DFT results

According to PBE+D3(BJ), monoclinic InAl4P3As2 (Cm) (remark: doubtful) has an electron band mass of 0.35 m0.
At the PBEsol level, CaPbTi2O6 (Pmm2) (remark: doubtful) shows an electron band mass of 0.84 m0.
According to revPBE+D3, rhombohedral Al5P4As (R3m) has an electron band mass of 0.33 m0.
According to rev-vdW-DF2, hexagonal tungsten disulfide (P63/mmc) has an electron band mass of 0.49 m0.